Simulation summary

CoSb(PO₄)₂ (space group #2); r²SCAN+U shifted to the HSE06 gap; n(589 nm) at 33° from the a axis 1.79; index of refraction at 589 nm for light polarized 36° from the c-axis 1.84; index of refraction at 39° to the b-axis for a wavelength of 589 nm 1.84
palladium gallium selenide (Pd₆GaSe₂) (space group #107); r2SCAN; C11 151 GPa; C12 104 GPa; C13 95.3 GPa; C33 160 GPa; C44 24.5 GPa; C66 50.5 GPa
indium hafnium fluoride (InHfF₆) (space group #225); r2SCAN; electron effective mass for density of states calculations 3.4 m_e; N_c at 300 K 1.6e+20 cm^-3; separation between the lowest conduction band and the next one of the same spin 2.74 eV; effective mass of holes 7.8 m_e; m*_DOS,h 16 m_e; N_V (300 K) 1.6e+21 cm^-3
Ba₂Ir₂Ga intermetallic (space group #15); r2SCAN; 400–700 nm absorption cross section per volume of a sphere in water in the small-particle limit 13 μm²/μm³; 700–1350 nm absorption cross section per volume of a sphere in water in the small-particle limit 4.8 μm²/μm³
BaTe₄O₉ (space group #15); r2SCAN; energy above hull (E_hull) 0.0 meV/atom; E_coh 4.07 eV per atom; volumetric mass density 5.48 g/cm³; formation energy with SOC -1.439 eV per atom
Cs2TlSbCl6 (space group Fm-3m); r²SCAN+rVV10; E_form -1.6 eV per atom
perovskite-type CuTa₂O₆ (space group #47); r2SCAN; b-axis electron effective mass 1.4 m_e; electron effective mass along c 1.6 m_e; effective mass of electrons along the crystallographic a axis 3.6 m_e
C₉H₁₅GdO₁₂ (space group #9); r²SCAN+rVV10; energy above hull (E_hull) 69 meV/atom; E_coh 4.90 eV per atom; volumetric mass density 2.58 g/cm³
ordered Ge₀.₄₃₇₅Si₀.₅₆₂₅ (space group #1); r2SCAN; C45 -0.1 GPa; C46 0.0 GPa; C56 0.0 GPa
erbium osmium boride (ErOsB₄) (space group #55); r2SCAN; Er 5d electron count per atom (filled states) 2.1; centre of gravity of the occupied Er 5d states with respect to the Fermi energy -4.68 eV; Os 5d electron count per atom (filled states) 6.7; centre of gravity of the occupied Os 5d states with respect to the Fermi energy -3.80 eV; B 2p electron count per atom (filled states) 2.5; centre of gravity of the occupied B 2p states with respect to the Fermi energy -5.30 eV
Sc₄As₃S (space group #65); r2SCAN; S 3p electron count per atom (filled states) 4.8; centre of gravity of the occupied S 3p states with respect to the Fermi energy -5.07 eV
Mg2Ag2Zn5Al (space group P4/mbm); r2SCAN; density of states at the Fermi level 0.27 per eV per atom
GePO₃F (space group #14); r²SCAN+rVV10; valence-band hole effective mass at an angle of 4° to the reciprocal axis c* 1.8 m_e; effective mass of holes in the b direction 1.9 m_e; m* of holes at 4° from the a-axis 8.0 m_e
Pt₂AuZn₆ intermetallic (space group #12); r2SCAN; bulk modulus K 144 GPa
CaYAgTeSe2 (space group Cmcm); r²SCAN+rVV10 shifted to the HSE06 gap; static refractive index n(0) 2.70; high-frequency relative permittivity 7.28; real part of the complex refractive index at 589 nm 2.97; static electronic birefringence 0.011; birefringence (λ = 589 nm) 0.056; E_onset (direct absorption, α = 1/μm) 2.52 eV
Ho₂O₂(SO₄) (space group #15); r²SCAN shifted to the HSE06 gap; static refractive index n(0) 1.85; high-frequency relative permittivity 3.42; real part of the complex refractive index at 589 nm 1.87; static electronic birefringence 0.052; birefringence (λ = 589 nm) 0.055; Abbe coefficient 63